First-principles data

cubic Pa3Sb4 [I-43d] was studied in the free ion's multiplets, where its free f ion's effective moment at 300 K equals 2.5 μB.
hexagonal SmPO4 was studied in the free ion's multiplets, where its free f ion's effective moment at 300 K equals 1.6 μB.
Within the free ion's multiplets, orthorhombic SrGd2O4 [Pnma] is found to have a free f ion's effective moment at 300 K of 7.9 μB.
orthorhombic Gd2ZrO5 [Cmcm] was studied in the free ion's multiplets, where its free f ion's effective moment at 300 K equals 7.9 μB.